DFT results

crystal & system & theory & remark & ΔE_vac vs. the unmodified surface (referenced to the potential deep in the slab) [eV] \\
\hline
Cl-substituted α-Al₂O₃(1-102) (initially bare, 6.6 O replaced per nm², 2 Cl per replaced O) & 1.22 nm² surface cell & HSE06//r²SCAN+rVV10 & a rebuilt layer, which a real surface needn't reach & 2.43 \\
GaN (10-10) surface, bare before adsorption, with 8.1 × 10¹⁴ F atoms/cm² adsorbed & 0.99 nm² surface cell & RPBE//r²SCAN+rVV10 & a rebuilt layer, which a real surface needn't reach & 1.74 \\
hexagonal La₂O₃(0001), originally bare, with an adsorbed HCl density of 1.7 nm⁻² & 1.20 nm² surface cell & rev-vdW-DF2//r²SCAN+rVV10 & - & 0.35 \\
hydroxyl-terminated MgO(111) slab (13.1 bridging OH/nm²) that has adsorbed 1.1 HCl/nm² & 0.92 nm² surface cell & HSE06//r²SCAN+rVV10 & - & 2.41 \\
initially bare α-MoO3(010), after replacing 0.8 O per nm² by S & 1.29 nm² surface cell & HSE06//r²SCAN+rVV10 & the slab may be too thin & -0.23 \\
HBr-covered Si(100), 5.1 molecules/nm² adsorbed on the clean p(2×2) buckled-dimer reconstruction & 1.18 nm² surface cell & r²SCAN+rVV10 & a rebuilt layer, which a real surface needn't reach; this method missed its lab check on level shifts & 0.27 \\
S/4H-SiC(11-20) at 3.7 S per nm², starting from the bare surface & 1.07 nm² surface cell & RPBE//r²SCAN+rVV10 & r2SCAN+rVV10 missed its lab check on level shifts & -0.02 \\
hydroxylated, reconstructed tetragonal SrTiO₃(001) with a SrO termination, twofold Sr-bridging OH and lattice OH, following replacement of 0.8 OH per nm² by Br & 1.21 nm² surface cell & HSE06//r²SCAN+rVV10 & - & 0.85 \\